Simulation summary

Zn(C2H5)2* → Zn(C2H5)* + C2H5* on Ru(0001) with 4.9 C2H5/nm² preadsorbed, supercell area of 1.02 nm² by RPBE//rev-vdW-DF2 (remark: the layer has a lower arrangement that the search missed; the search may have missed a lower arrangement of the layer; no saddle, as the path falls straight to the products) => highest energy on the proposed pathway, relative to the vapor-phase reactant 1.12 eV
4H-silicon carbide [P63mc], (Si(C) + F(i)) complex, C k-site, spin moment 1 μB at q = +2, 0 μB at q = +1, not the ground-state structure at q = +2 but a metastable one by DD-r²SCAN (remark: one charge is never the lowest (negative U)) => (1+/2+) defect level above the top of the valence band 0.22 eV, (1+/2+) defect level below the bottom of the conduction band 3.28 eV
a single In adatom on Mo(100) by PBEsol => shortest distance to an Mo atom at the transition state of the lowest-barrier hop 2.75 Å, hTS of the easiest hop (zero at the clean surface's outermost atom) 2.08 Å, atoms-in-molecules (AIM) charge at the saddle point of the minimum-barrier hop 0.01 e, size of the adatom's Hirshfeld spin moment at the activated state of the easiest hop 0.00 μ_B
initially bare Ta(110), after adsorbing 19.6 Cl per nm², removal of one surface atom as TaCl5(g), 0.92 nm² cell by RPBE//r²SCAN+rVV10 (remark: not checked against measurements; a rebuilt layer, which a real surface needn't reach; an upper bound) => lowest removal energy found among the sites, with any ligands supplied by the surface -3.99 eV